Simulation summary

Within rev-vdW-DF2, a vdW heterobilayer (top layer SnSe2, bottom layer ZrSe2, 0° twist, AbC AbC stacking) (sites labeled bottom to top, uppercase for anions and lowercase for cations, strained to the same lattice parameter) (remark: not checked against measurements) is found to have an electrostatic potential step Δφ across the slab (vacuum above minus below) of -45.3 mV, an ω_shear (rigid layers) of 16.5 cm-1 and a layer-breathing mode (LBM) frequency for rigid layers of 30.7 cm-1.
a bilayer of H-WSTe (Te-W-S from the bottom) on MoSe2 midway between AbA BaB and AbA CbC stacking (sites labeled bottom to top, uppercase for anions and lowercase for cations, strained to the same lattice parameter) was studied in rev-vdW-DF2 (remark: not checked against measurements), where its electrostatic potential step Δφ across the slab (vacuum above minus below) equals -1238.6 mV.
Within HSE06-D3(BJ) on r²SCAN+rVV10 geometries, a bilayer of WSSe (Se-W-S from the bottom) on MoSSe (Se-Mo-S from the bottom) in AbA AbA stacking (sites labeled bottom to top, uppercase for anions and lowercase for cations, strained to the same lattice parameter) (remark: not checked against measurements) is found to have an electrostatic potential step Δφ across the slab (vacuum above minus below) of -1484.8 mV.
Within optB86b-vdW, an R-type WSe2 homobilayer with AbA BcB stacking (under -4% biaxial strain, stacking listed bottom to top, anions in uppercase) (remark: not checked against measurements) is found to have an electrostatic potential step Δφ across the slab (vacuum above minus below) of -34.8 mV, an ω_shear (rigid layers) of 13.7 cm-1, a layer-breathing mode (LBM) frequency for rigid layers of 24.5 cm-1, a valence band splitting at the K point (top two bands) of 40 meV and an average electrostatic potential at the top-layer atoms relative to the bottom-layer atoms of -32.0 mV.
a 5-layer stack of BN in Ab Ba Ac Ca Ac stacking (anion positions in capital letters, lowest atomic plane first) was studied in HSE06-D3(BJ) on r²SCAN+rVV10 geometries (remark: not checked against measurements), where its electrostatic potential step Δφ across the slab (vacuum above minus below) equals 118.7 mV and its out-of-plane dipole moment per unit area P_2D (positive upward) equals 1.051 pC/m.
a stack of α-In2Se3 (fourfold side down), α-In2Se3 (fourfold side down) and α-In2Se3 (fourfold side up) (bottom to top) in AbBcA BaAcB AcBbA stacking (anion positions in capital letters, lowest atomic plane first) was studied in DFT (LDA) (remark: not checked against measurements; rough, as the gap is nearly or fully closed), where its electrostatic potential step Δφ across the slab (vacuum above minus below) equals -727.8 mV and its out-of-plane dipole moment per unit area P_2D (positive upward) equals -6.444 pC/m.
Within HSE06-D3(BJ) on r²SCAN+rVV10 geometries, a bilayer of α-In2Se3-type In2S3 (fourfold side down) in AbBcA BaAcB stacking (anion positions in capital letters, lowest atomic plane first) (remark: not checked against measurements; a layer's own planes slip at some shifts, so it may keep its form only by symmetry) is found to have an electrostatic potential step Δφ across the slab (vacuum above minus below) of -3400.8 mV.
Within rev-vdW-DF2, a bilayer of WSSe (S-W-Se from the bottom) on MoSe2 in AbA AcA stacking (sites labeled bottom to top, uppercase for anions and lowercase for cations, strained to the same lattice parameter) (remark: not checked against measurements) is found to have an electrostatic potential step Δφ across the slab (vacuum above minus below) of 676.6 mV.
a parallel bilayer of SnS2 on GaS in AbbA AbC stacking (sites lettered from the bottom, anions in capitals, strained to a common lattice) was studied in optB86b-vdW (remark: not checked against measurements), where its electrostatic potential step Δφ across the slab (vacuum above minus below) equals -37.8 mV.
a 5-layer stack of MoS2 in AbA CaC AbA BcB CaC stacking (sites lettered from the bottom, anions in capitals) was studied in HSE06-D3(BJ) on r²SCAN+rVV10 geometries (remark: not checked against measurements), where its electrostatic potential step Δφ across the slab (vacuum above minus below) equals -103.3 mV and its out-of-plane dipole moment per unit area P_2D (positive upward) equals -0.915 pC/m.
3L-MoSe2 in the AbA/BcB/CaC configuration (anion positions in capital letters, lowest atomic plane first) was studied in HSE06-D3(BJ) on r²SCAN+rVV10 geometries (remark: not checked against measurements), where its electrostatic potential step Δφ across the slab (vacuum above minus below) equals -94.5 mV and its out-of-plane dipole moment per unit area P_2D (positive upward) equals -0.837 pC/m.